MgZnO2 [No. 156], (11-20) facet, 8.2 Å film; PBEsol; valence band maximum below the vacuum level: 5.42 eV
SnZnS2 [R3m], sheet, 2 layers; PBE0@PBE (remark: doubtful); valence band maximum below the vacuum level: 6.20 eV